{"compound": "unsupported 8-cation-layer HfO2 (001) slab cleaved from the monoclinic P21/c phase", "system": "H2O uptake: 2 per 26 Å² per face", "method": "r2SCAN on r2SCAN+rVV10 geometries", "remark": "not checked against measurements", "E_form from bulk monoclinic P21/c and free molecular H2O at 0 K [meV per cation]": -17.6}
{"compound": "a free-standing (110) film of 8 cation layers cut from polar orthorhombic (Pca21) Hf0.5Zr0.5O2", "system": "polar axis c, Hf and Zr in alternate planes, with 1 H2O taken up on each face per 37 Å² cell", "method": "r2SCAN on r2SCAN+rVV10 geometries", "remark": "not checked against measurements", "E_form from bulk monoclinic P21/c and free molecular H2O at 0 K [meV per cation]": 282.6, "ΔE_bulk of the parent phase relative to the m-phase (P21/c) [meV per cation]": 55.3}